Calculated properties

Compound; System; Method; Remark; Impurity-induced excess boundary resistance (resistance × area) [fΩ m²]; Sharvin-corrected specific resistance [fΩ m²]; Mean electron reflection probability [%]; Landauer conductance per unit area [×10¹⁵ S/m²]
H-doped Σ9 (114)[1-10] symmetric tilt grain boundary in bcc W; interstitial occupancy, solute areal density of 1.17×10¹⁴ cm⁻²; LAK + Landauer transport; "the same calculation in r2SCAN missed its lab check on pure metals' clean boundaries; may not be converged"; -0.040; 1.51; 53.5; 0.3554
cobalt at the Σ17 (410)[001] symmetric tilt grain boundary in fcc copper; sitting substitutionally on Cu positions, solute excess counted as 1.26 solute atoms per nm²; PBEsol + Landauer transport; "the same calculation in r2SCAN missed its lab check on pure metals' clean boundaries; the functionals differ widely on the added resistance; what a magnetic solute adds depends strongly on the functional; may not be converged"; 0.089; 0.217; 19.8; 0.9125